Computed values

RbTlCo2Br8 (P-1); r²SCAN+U+rVV10 shifted to the HSE06 gap; long-wavelength refractive index 2.15; ε_inf 4.61; real part of the complex refractive index at 589 nm 2.27; double refraction at long wavelengths 0.051; Δn(589 nm) 0.624; E_onset (direct absorption, α = 1/μm) 1.75 eV
N-niobium pentoxide; r²SCAN shifted to the HSE06 gap; long-wavelength refractive index 2.16; ε_inf 4.65; real part of the complex refractive index at 589 nm 2.23; double refraction at long wavelengths 0.029; Δn(589 nm) 0.043; ν_d 21; vs experimental value: Nb2O5 (B, C2/c): refractive index 2.64 (at 632.8 nm)
La2AuAs2O (C2/m); r²SCAN shifted to the HSE06 gap with spin–orbit coupling; long-wavelength refractive index 3.72; ε_inf 13.8; real part of the complex refractive index at 589 nm 3.91; double refraction at long wavelengths 0.794; Δn(589 nm) 0.687; E_onset (direct absorption, α = 1/μm) 0.86 eV
GaCr3HfSe8 (R3m); r²SCAN shifted to the HSE06 gap; long-wavelength refractive index 3.11; ε_inf 9.68; real part of the complex refractive index at 589 nm 3.72; double refraction at long wavelengths 0.056; Δn(589 nm) 0.264; E_onset (direct absorption, α = 1/μm) 1.12 eV
LiCaPuO5 (C2/c); r²SCAN shifted to the HSE06 gap; long-wavelength refractive index 2.10; ε_inf 4.39; real part of the complex refractive index at 589 nm 2.20; double refraction at long wavelengths 0.072; Δn(589 nm) 0.031; ν_d 13
Tl2CuAuCl6 (I4/mmm); r²SCAN+rVV10 shifted to the HSE06 gap; long-wavelength refractive index 4.13; ε_inf 17.0; double refraction at long wavelengths 2.531; Δn(589 nm) 1.765; E_onset (direct absorption, α = 1/μm) 0.60 eV; theoretical blueshift of the absorption onset from the bandgap 0.12 eV
Si(NH2)2F2 (C2/m); r²SCAN+rVV10 shifted to the HSE06 gap; long-wavelength refractive index 1.57; ε_inf 2.46; real part of the complex refractive index at 589 nm 1.58; double refraction at long wavelengths 0.019; Δn(589 nm) 0.021; ν_d 94
AgMg2AlTe4 (I-42m); r²SCAN+rVV10 shifted to the HSE06 gap; long-wavelength refractive index 2.47; ε_inf 6.10; real part of the complex refractive index at 589 nm 2.67; double refraction at long wavelengths 0.035; Δn(589 nm) 0.047; E_onset (direct absorption, α = 1/μm) 2.79 eV